Computed values

Task: estimate the r2SCAN+rVV10 result for the etch step (*Si)SiF3 + *Ge-F → *Si-*Ge + SiF4(g), where the two that stay were already bonded before the step (SiF4 leaving, with a neighbour's F; once the site has reacted with 2 F2) on F-terminated Si₀.₅Ge₀.₅(100)-(2×1) with one F per dimer atom (Si center with initial d(Si–F) = 1.56, 1.58, 1.60 Å and d(Si–Si) = 2.33 Å, breaking the 2.33 Å bond, cell area 1.22 nm²) (remark: one random arrangement of the alloy).
Answer: Si-F distance at the transition state (a bond that the reaction forms) 1.80 Å, germanium–fluorine separation in the transition state for the bond that breaks 1.99 Å and TS bond distance of the Si–Si bond cleaved in the reaction 2.58 Å